Calculated properties

Pb2ZrTiO6 (lead zirconate titanate 50/50) in No. 160, Re_Ti by r2SCAN (remark: the spin is unsure; this charge state isn't settled) → local magnetic moment on the Re atom in charge state +2, within its PAW sphere 0.74 μB, local magnetic moment on the Re atom in charge state +1, within its PAW sphere 1.53 μB, local magnetic moment on the Re atom in charge state 0, within its PAW sphere 2.34 μB